First-principles data

| Formula | Symmetry | Case | Method | Remark | Orientationally averaged effective hole mass (harmonic average) [m₀] |
|---|---|---|---|---|---|
| BaLa2PdO5 | P4/mbm | - | DFT (r2SCAN) | doubtful | 3.901 |
| thortveitite-type In2Ge2O7 | C2/m, No. 12 | - | DFT (r2SCAN) | - | 1.361 |
| ordered CuI0.75Cl0.25 | P-43m, No. 215 | (001)-plane biaxial strain: -1.5% | GLLB-SC | - | 0.503 |
| scheelite-type KTcO4 | I41/a | +1.6% biaxial strain in the (001) plane, other dimensions held | DFT-PBEsol | doubtful | 5.692 |
| Al4Ga3InAs8 | C2, No. 5 | - | DFT-PBEsol | - | 0.146 |
| Cs2InF5 | P4/mmm | - | DFT (r2SCAN) | doubtful | 5.627 |
| Ag3KRb2Sb2 | R-3m, No. 166 | - | mBJ | - | 0.948 |
| CH2ClI | Pna21, No. 33 | - | PBEsol+D3(BJ) | - | 2.979 |